formula & space group & system & theory & remark & result \\
\hline
GaF$_3$(01$\bar{1}$2) plus one GaF$_3$ unit & - & ligand transfer F* + SiCl2(CH3)2 → Cl* + SiFCl(CH3)2, which hands Cl to the added Ga atom (originally bonded to 6 F), 2.01 nm² surface cell & rev-vdW-DF2//r²SCAN+rVV10 & r2SCAN+rVV10 missed its lab check on barriers; a bond has opened before the start, over an unknown barrier; a higher saddle may lie on the way; a more strongly bound state lies off this path; includes a rearrangement after desorption; the barrier may be largely the molecule's release from another site & overall energy barrier, desorption included (largest energy rise from any state to any later state) 1.12 eV \\
amorphous In-Zn oxide (In:Zn = 1:5) & - & Zn atom (bonded to 4 O; 3.60 Å from the defect) at interstitial H (charge -1; as H on metal; nearest metals Zn at 1.7 Å, Zn at 1.7 Å, Zn at 1.9 Å, Zn at 3.1 Å and Zn at 3.2 Å) & r²SCAN & not checked against measurements; a learned potential made the glass; usually not the lowest form at this charge; without the cell's charged background, about 0.2 eV higher per unit of positive charge; with the core hole its sign may differ & initial-state Zn 1s core-level shift (CLS) from the mean Zn binding energy in the defect-free film -0.06 eV; Zn 1s binding energy shift in the initial-state approximation, relative to the same atom without the defect -0.15 eV \\
α-molybdenum monoboride & - & - & r²SCAN + Boltzmann transport & this method missed its lab check & phonon-limited electrical resistivity along a at 673 K 32.1 micro-ohm cm; phonon-limited electrical resistivity along c at 673 K 44.1 micro-ohm cm; direction-averaged phonon-limited resistivity at 673 K 35.3 micro-ohm cm \\
monoclinic HfO2 & P21/c & Sr on Hf's site next to interstitial Li, net spin 0 μB at charge +1 and 1 μB at charge 0 & DD-r²SCAN & one charge is never the lowest (negative U) & ε(+1/0) − E$_v$ 1.57 eV; E$_c$ − ε(+1/0) 5.01 eV \\
amorphous In-Ga oxide (In:Ga = 2:1) & - & Ga atom (bonded to 4 O; 3.37 Å from the defect) at interstitial H (charge -1; as H on metal; nearest metals Ga at 1.6 Å, In at 2.5 Å, In at 2.8 Å, In at 3.0 Å and Ga at 3.2 Å) & r²SCAN & such values missed their lab check; a learned potential made the glass; usually not the lowest form at this charge & C_Q (e²qQ/h) of ⁷¹Ga 27.5 MHz; electric field gradient asymmetry parameter 0.71 \\
B_Si–H complex near the Si(001)/Si$_4$O$_5$N$_2$ interface & - & Si side of interface 1, d = 7.7 Å & r²SCAN & one site in one model; one charge is only metastable; the same calculation in HSE06 missed its lab check & ε(0/-1) − E$_{VBM}$, Si 1.02 eV \\
amorphous In-Ga-Zn-O (In:Ga:Zn = 1:4:1) & - & O atom (neighbours Ga at 1.80 Å (which has 4 O), Zn at 1.94 Å (4 O), In at 2.09 Å (5 O)), pristine, quenched model 5, 1 eV broadening, energies calibrated against the measured ZnO peak & r²SCAN with a full core hole & not checked against measurements; a learned potential made the glass & O K-edge absorption cross section at the 1st of 3 peaks 1.00 Mb; O K-edge XAS intensity at the top of peak 2 of 3 (as a cross section) 0.73 Mb; photoabsorption cross-section σ at the 3rd of 3 O K-edge peaks 0.52 Mb \\
added La atom in a-Ta$_{50}$Si$_{20}$N$_{30}$ & - & starting positions at the largest voids, after relaxation, mean over sites & PBEsol on r²SCAN geometries & not checked against measurements; a learned potential made the glass; an estimate, as the glass settled further at some sites & solution energy with respect to elemental bulk La 0.60 eV \\
hexagonal pentatitanium trisilicide & P6$_3$/mcm & N interstitial migration, along [001], the fastest diffusion direction, p(NH$_3$) = p(H$_2$) = 1 bar, assuming a dilute solution and no compound formation & r²SCAN+rVV10 + harmonic transition-state theory on rescaled r²SCAN geometries and vibrations & not checked against measurements; beyond the dilute limit, so only a formal value & log₁₀ of the permeability Φ (atoms m⁻¹ s⁻¹) at 100 °C 25.4; log₁₀ of the permeability Φ (atoms m⁻¹ s⁻¹) at 400 °C 24.3; log₁₀ of the permeability Φ (atoms m⁻¹ s⁻¹) at 800 °C 24.1 \\
Al8Mo3 & C2/m & interstitial N next to a vacancy of Al, vacancy on the 4i Al site whose nearest neighbor is Al at 2.68 Å, cell with β = 101° & r²SCAN + defect scattering theory & not checked against measurements; only the initial slope, as a whole at.% may add far less; may not be converged with the cell's size & Δρ$_0$,avg/c in the dilute limit 4570 μΩ cm per at.%; a-axis residual resistivity per atomic percent in the dilute limit 3400 μΩ cm per at.%; specific residual resistivity along the b axis (dilute limit) 6710 μΩ cm per at.%; Δρ$_0$,c per at.% in the dilute limit 3680 μΩ cm per at.% \\
BN & F-43m & Er on B's site & HSE & not converged with the cell's size; the host's gap may be too narrow; 4f levels left out & ε(+1/0) − E$_v$ 0.24 eV; E$_c$ − ε(+1/0) 5.55 eV \\
reaction Co(Me-amd)2* → Co(CH3NC(CH3)NCH2)(Me-amd)* + H* on Co/Si-terminated CoSi(100) precovered with 14.1 Si per nm² & - & 1.56 nm² cell, Me-amd: N,N'-dimethylacetamidinate & RPBE//rev-vdW-DF2 & the surface itself rearranges & barrier height from the adsorbed reactant to the transition state 1.66 eV; energy of the activated complex relative to the reactant in the gas phase -0.52 eV \\
amorphous In-Ga-Zn-O (In:Ga:Zn = 2:1:3) & - & O atom (bonded to 2 In, 1 Ga and 1 Zn; 3.70 Å from the defect) at an O vacancy (charge 0; the missing O was bonded to 3 In and 1 Zn; nearest metals In at 1.7 Å, Zn at 1.9 Å, In at 2.5 Å, In at 2.6 Å and In at 3.2 Å) & HSE06 on r²SCAN geometries & such values missed their lab check; a learned potential made the glass; includes a lasting rearrangement of the glass & C_Q (e²qQ/h) of ¹⁷O -2.98 MHz \\
H-abstraction step Mo((CH$_3$)$_3$CN)2(N(CH$_3$)$_2$)2* → Mo((CH$_3$)$_3$CN)2(CH$_3$NCH$_2$)(N(CH$_3$)$_2$)* + H* on Mo(110) with a CH$_3$ precoverage of 5.7 per nm² & - & surface cell area 1.75 nm² & optB88-vdW//rev-vdW-DF2 & the same calculation in rev-vdW-DF2 missed its lab check on clean surfaces' barriers; getting through the layer probably has a higher barrier; it binds differently on the clean surface & change in apparent activation energy relative to the clean surface, both measured from the gas phase 4.13 eV \\
iodine-doped cubic-phase ZnS (F-43m) (I on 1.56% of S sites, 4.0×10²⁰ I atoms per cm³) & - & neutral dopants arranged periodically, fixed undoped r2SCAN cell, without spin-orbit interaction & r²SCAN & not checked against measurements & Ω$_{cell}$ × rms electron–dopant matrix element M$_{kk}$′ for k and k′ 0.51 Å⁻¹ apart at 0.81 eV from the band edge 48 eV Å³ \\
amorphous In-Ga-Zn-O (In:Ga:Zn = 1:1:2) & - & O atom (bonded to 2 Ga and 1 Zn at 1.83 to 1.94 Å), defect-free, melt-quenched sample 8 & r²SCAN & such values missed their lab check; a learned potential made the glass & C_Q (e²qQ/h) of ¹⁷O 5.74 MHz; electric field gradient asymmetry parameter 0.54 \\
product complex of the gas-phase ligand exchange Zr(N(CH3)2)4 + AlH3 → ZrH(N(CH3)2)3 + AlH2(N(CH3)2) & - & spin-zero state & ωB97M-V//ωB97X-D3(BJ) & not checked against measurements & enthalpy relative to the separated reactants at 298 K -179.4 kJ/mol \\
(0001) LaF$_3$ surface & - & ligand transfer F* + AlCl(CH3)2 → CH3* + AlFCl(CH3), which hands CH3 to a top La atom (originally bonded to 9 F; already with 2 CH3 in place of as many F), 1.33 nm² surface cell & RPBE//r²SCAN+rVV10 & not checked against measurements; the ligand ends on another atom & energy change of reaction, separated reactants to products after desorption 1.16 eV; product desorption energy 0.87 eV \\
wurtzite gallium nitride & - & vacancy–Mg defect pair (V$_{Ga}$–Mg$_{Ga}$), total spin moment of 2 μB in the -2 charge state and 1 μB in the -3 charge state & r²SCAN & the pair isn't bound at some charges; this method missed its lab check & ε(-2/-3) − E$_v$ 1.69 eV; E$_c$ − ε(-2/-3) 0.67 eV \\
clean c-TaN(100) with a distorted structure & - & C atom (bonded to 3 H and Al) of intact adsorbed AlMe2Cl, θ = 0.65 nm⁻² & r²SCAN on r²SCAN+rVV10 geometries & the thin slab distorts; the surface is metastable, as it has a lower form; the hole is probably overscreened in this small cell & net Bader charge of the core-ionized carbon atom, core-hole charge included -1.38 e; Bader electrons gained by the adsorbate upon core-hole creation (overestimates the charge transfer) 0.36 \\
P6₃mc phase of AlN with 1.39% of its aluminum atoms replaced by carbon (6.7×10²⁰ cm⁻³) & - & neutral dopants in periodic images, cell of undoped host at r2SCAN, C$_s$, no SOC & TASK on r²SCAN geometries & not checked against measurements; another form is close in energy, and other methods may prefer it & calculated second-lowest majority-spin in-gap impurity band, mean energy above the VBM 2.99 eV; calculated lowest energy of the second-lowest majority-spin impurity band in the forbidden gap, measured from the valence-band maximum 2.98 eV; calculated second-lowest majority-spin in-gap impurity band, top above E$_{VBM}$ 3.00 eV; occupation fraction of the 2nd-lowest majority-spin gap-state band 100 %; C weight of the second-lowest majority-spin in-gap impurity band 52 %; contribution of the neighbors of C to the second-lowest majority-spin impurity band in the gap 25 % \\
cubic yttrium oxide & Ia$\bar{3}$ & Hf–Ca defect pair (Hf$_{Y}$–Ca$_{Y}$), minimum-energy configuration at every charge state & HSE & not checked against measurements & lowest eigenvalue of the elastic dipole tensor in charge state 0 (positive for lattice expansion) -6.9 eV; intermediate eigenvalue of the elastic dipole tensor in charge state 0 (positive for lattice expansion) -5.3 eV; elastic dipole tensor, max. principal value (q = 0, > 0 for expansion) -3.6 eV \\
otherwise clean AlN(11$\bar{2}$0) surface & - & reaction H2O(g) + H* → OH* + H2(g) (exchange with a surface group; the molecule's H atom bonds to the surface group's H atom, and the rest of the molecule stays on the surface) at a surface Al atom, 1.07 nm² supercell & HSE06-D3(BJ)//r²SCAN+rVV10 & not checked against measurements; a lower path may exist; the saddle may be that of another motion & forward barrier from the adsorbed state 1.46 eV; energy of the transition state with respect to the infinitely separated reactants -0.60 eV; backward activation energy from the adsorbed product complex 0.19 eV; overall activation energy (maximum energy increase from any state to any later state, including desorption) 1.57 eV \\
wurtzite zinc oxide & P6$_3$mc & vacancy–Ag defect pair (V$_{O}$–Ag$_{Zn}$), total spin moment of 1 μB in the 0 charge state and 0 μB in the -1 charge state & HSE & one charge is never the lowest (negative U) & ε(0/-1) − E$_v$ 1.63 eV; E$_c$ − ε(0/-1) 0.91 eV \\